{"formula": "TiScAl2O6", "sg": "R3", "xc": "revPBE", "net magnetization [μ_B/atom]": 0.1}
{"formula": "SnSi2C3", "sg": "I-4m2", "case": "under biaxial strain of +2.4% in the (001) plane", "xc": "revPBE", "theoretical band gap [eV]": 1.4}
{"formula": "Mg3CdZn2O6", "sg": "Cm", "case": "(001)-plane biaxial strain: +2%, cell clamped out of plane", "xc": "PBE0@PBE", "theoretical band gap [eV]": 3.6}
{"formula": "Fe2Co2PtNi", "sg": "Amm2", "case": "+2.4% biaxial strain in the (010) plane, other dimensions held", "xc": "DFT (PBEsol)", "average nearest-neighbor distance [angstrom]": 2.555, "shortest Fe nearest-neighbour distance [angstrom]": 2.547, "maximum first-shell Fe–neighbour separation r_max [angstrom]": 2.603}
{"formula": "TiSiC2", "sg": "R3m", "case": "ε_[0001] = +2.4%, uniaxial", "xc": "DFT-LDA", "E_strain [meV per atom]": 6.945, "σ_uniaxial (tensile > 0) [GPa]": 8.226}
{"formula": "HfNb3O8", "sg": "Pmmm", "case": "under biaxial strain of +0.8% in the (001) plane", "xc": "MACE-MPA-0 (machine-learned potential)", "V/N [Å³/atom]": 13}
{"formula": "cubic VN", "xc": "DFT-LDA", "electronic DOS in a window of about ±0.2 eV centered on the Fermi energy [states/eV per atom]": 0.866, "mean Fermi velocity ⟨v_F⟩ [10⁵ m/s]": 4.325}
{"formula": "Y10NiIn3", "sg": "P63/mmc", "xc": "DFT (PBE)", "V/N [Å³/atom]": 29}
{"formula": "rock-salt HfC", "sg": "Fm-3m", "case": "under biaxial strain of +1% in the (001) plane", "xc": "DFT (PBEsol)", "V/N [Å³/atom]": 12}
{"formula": "MoReC2Te2", "sg": "P2/m", "xc": "DFT (PBE)", "electronic DOS in a window of about ±0.2 eV centered on the Fermi energy [states/eV per atom]": 0.473, "arithmetic mean of the Voigt and Reuss shear moduli [GPa]": 67.51, "Young's modulus (Voigt–Reuss–Hill average) [GPa]": 175.0}
{"formula": "ordered Rb0.5K0.5Cl", "sg": "P4/mmm", "xc": "PBE+SOC", "theoretical minimum direct band gap [eV]": 4.992}
{"formula": "ZrS", "sg": "P4/nmm", "xc": "revPBE", "electronic DOS in a window of about ±0.2 eV centered on the Fermi energy [states/eV per atom]": 0.713}